DFT results

Formula & Space group & System & Method & Work function φ [eV] & experiment \\
\hline
Ga$_2$ScTh$_2$(201) surface & P4/mbm, No. 127 & - & r2SCAN & 3.56 & - \\
BCMo$_2$(101) surface & Cmcm, No. 63 & - & r2SCAN & 4.45 & - \\
SrAg2Ga & Pnma & (100) surface & r2SCAN & 2.43 & - \\
Y3Pd2 & R-3 & (10-10) surface & r2SCAN & 3.28 & - \\
HfN$_3$Y$_2$(10$\bar{1}$2) surface & P$\bar{3}$m1, No. 164 & - & r2SCAN & 1.62 & - \\
BaAl11 & I41/amd & (110) surface & r2SCAN & 4.12 & - \\
Pt$_2$Te$_3$(0001) surface & R$\bar{3}$m, No. 166 & - & r²SCAN+D4 & 4.62 & - \\
L12 Ag$_3$Mg(221) surface & Pm$\bar{3}$m, No. 221 & - & r2SCAN & 4.11 & - \\
BiSc$_4$Se$_2$(130) surface & Cmcm, No. 63 & - & r2SCAN & 3.31 & - \\
AlPdSc$_2$(331) surface & Fm$\bar{3}$m, No. 225 & - & r2SCAN & 3.62 & - \\
L21 AlCu$_2$Sc(221) surface & - & - & r2SCAN & 3.53 & - \\
Er$_2$SbSe(010) surface & Pmmn, No. 59 & - & r2SCAN & 3.18 & - \\
CaAu6 & C2/c & (11-2) surface & r2SCAN & 4.72 & - \\
C49 Si$_2$Ti(010) surface & - & - & r2SCAN & 4.18 & Si2Ti (Fddd): work function 3.95 eV \\
Ga$_2$Pd$_8$Te(130) surface & Imma, No. 74 & - & r2SCAN & 4.72 & - \\
O$_2$Sc$_2$Sn(102) surface & I4/mmm, No. 139 & - & r2SCAN & 3.13 & - \\